DFT results

| Formula | Symmetry | Method | Remark | Lowest optical-branch frequency at the BZ center (negative for an imaginary mode) [cm⁻¹] |
|---|---|---|---|---|
| BaFeO₆Ru | P312 | r2SCAN meta-GGA | doubtful | 91.12 |